Simulation summary

Crystal; System; Theory; Remark; Reverse activation barrier, largest minimum-to-saddle rise [eV]
hydroxylated α-cristobalite SiO2(101) with 4.9 single silanols per nm²; "reaction O-Hf(MeCp)2(OMe)* + O3 → O-Hf(MeCp)(OMe)(MeCpO3)* (oxidant's insertion; following O-H* + Hf(MeCp)2Me(OMe) → O-Hf(MeCp)2(OMe)* + CH4; the grafted Hf is bonded to one O of the surface), surface supercell of 1.63 nm²"; rev-vdW-DF2//r2SCAN+rVV10; "not checked against measurements; one determinant describes ozone poorly"; 0.30